First-principles data

When the O-transfer channel of the gas-phase Co(CO)₂(NO) + N₂O reaction leading to CoO(CO)₂(NO) + N₂ is calculated with PW6B95-D3(BJ)//ωB97X-D3(BJ) (remark: the same calculation in ωB97M-V missed its lab check on activation energies; spin-contaminated; a lower saddle may exist; one step's saddle wasn't found in DFT), the ΔHTS (T = 298 K, triplet, step 1/2, rel. to separated reactants) is 114.8 kJ/mol.
We ran ωB97X-D3(BJ) on gaseous BMe2(NSi2H6)⁺ (doublet, cation of: (disilylamino)dimethylborane) and found that its net atomic charge of boron in the Hirshfeld scheme is 0.25 e, its q_Hirshfeld per Me ligand is 0.08 e, its Hirshfeld charge on the disilylamido ligand is 0.60 e, its spin population (Hirshfeld) of the boron atom is 0.04, its unpaired spin population on each methyl ligand from Hirshfeld analysis is 0.08 and its Hirshfeld spin population on the disilylamido ligand is 0.80.